r²SCAN+rVV10 run on tetragonal (P42/nmc) ZrO2 with Mg on 3.12% of the cation sites and compensating vacancies on 1.56% of the O sites, clamped to the polar phase's (111) plane at +3% biaxial strain, in its own lowest orientation, one quasi-random Zr31MgO63 cell (remark: the tetragonal cell is distorted, and is tetragonal only on average) finished: mean Born effective charge on Mg atoms = 2.23 e, mean Born effective charge on Zr atoms = 5.33 e, mean Born effective charge on O atoms = -2.66 e